Formula; Space group; System; Method; Remark; Calculated smallest direct gap [eV]; experiment
Mg2 N4 Si1 Sn1; I-4; -3% biaxial strain in the (001) plane, other dimensions held; vdW-DF-cx; -; 2.908; -
Al4 As2 Ga1 P3; Imm2; +2% biaxial strain in the (001) plane; PBE0@PBE; -; 2.788; -
Ga1 Te1; -; isolated sheet; DFT-PBE; -; 1.457; -
Sb2 Te3; -; isolated sheet; HSE06@PBE; -; 1.154; -
Ga3Al5As8; P3m1; -1.2% biaxial strain in the (11-20) plane; rSCAN; -; 1.249; -
Lu1 O3 Sc1; R3m; on the lattice of InScO3; hybrid DFT (HSE06); -; 5.227; -
Se2 Si1; C2; +2% biaxial strain in the (001) plane, other dimensions held; HSE06@PBE; -; 2.407; -
Ca1 Cl6 Pb1 Sn1; P312; -1.2% biaxial strain in the (0001) plane; DFT-PBE; -; 3.042; -
Ga1 In1 P2; P3m1; +0.8% biaxial strain in the (0001) plane; GLLB-SC; -; 1.082; unstrained Ga0.5In0.5P (alloy, F-43m): band gap = 1.92 eV (298 K, totally disordered alloy, near 1:1 Ga:In)
Al1 B1 N2; P-6m2; at 1.5 GPa; hybrid DFT (HSE06); -; 3.501; -
InGaTe2; P-6m2; +1.6% biaxial strain in the (0001) plane, other dimensions held; PBE+D3(BJ); doubtful: the gap is so narrow that the bands may be crossed or inverted; 0.092; -
Ca1 Se4 Y2; P3m1; at 1.5 GPa; MS2; -; 0.693; -